DFT results

tetragonal GaAgCl4 [I-4] | PBEsol (remark: doubtful: two programs disagree under PBEsol) | directionally averaged hole effective mass (harmonic mean) 7.568 m0